Calculated properties

Within r²SCAN, the (001) surface of Cu7 In1 Pd24 S14 (space group No. 8) (remark: on the Pd2InS side of (001), nearest to Pd) is found to have a dissociative adsorption barrier of gas-phase H2 (r2SCAN) of 0.06 eV.

Within r²SCAN, the (001) surface of Rh2 Sn1 Te1 (space group No. 31) (remark: on the Te side of (001), with the saddle 0.39 eV below the gas) is found to have a dissociative adsorption barrier of gas-phase H2 (r2SCAN) of 0 eV.